Computed values

Calculations on a surface Cu atom (bonded to 9 Cu, and to In of the adsorbate; level with the adsorbate-free surface's top heavy atom; one of 3 alike) beside intact adsorbed (3-dimethylaminopropyl)dimethylindium on clean Cu(111) (surface coverage 1.14 nm⁻²) with r2SCAN+rVV10 (remark: partly dissociated, with a bond stretched by over 18%; at best metastable, as a reacted form is lower) yield a shortest bond length Cu-Cu of 2.49 Å, a longest bond length Cu-Cu of 2.54 Å and a bond length Cu-In (to the adsorbate) of 2.82 Å.